{"formula": "Ir→Al substitution (Ir in place of Al) at the Σ3 (111)[1-10] symmetric tilt GB in CsCl-structure IrAl", "case": "antisite coverage of 1 atom per 0.62 nm²", "xc": "DFT (PBEsol)", "remark": "not checked against measurements; the antisite atom relaxes over 1 Å off that site", "min E_seg vs. substitutional solute in bulk IrAl (E_seg < 0: segregation favored) [eV]": -1.41}